Formula & Symmetry & Functional & Remark & Result \\
\hline
Ba$_3$Hf$_3$GeS$_{10}$ & P-1 & r2SCAN+rVV10 & - & static dielectric constant 42 \\
Nb3N4 & P63/m & r²SCAN & - & share of sunlight that a flat surface absorbs 54 %; plasmonic quality −ε1/ε2 at 800 nm 0.00; reflectance at 800 nm 49 %; transmittance of daylight through a film 10 nm thick 38 %; contrast of the reflectance between polarisations at 800 nm 1 points; ratio of the second-greatest to the greatest of the three principal plasma energies 1 \\
Ru$_2$BeSi & Fm-3m & r²SCAN & - & density 8.63 g/cm³; energy above competing phases -17 meV/atom; cohesive energy 5.83 eV/atom; states at Fermi level 0.63 per eV per atom \\
MgP2O6 & C2 & r²SCAN & with a line 85% as strong at 918 cm⁻¹ & strongest infrared line 1271 cm⁻¹ \\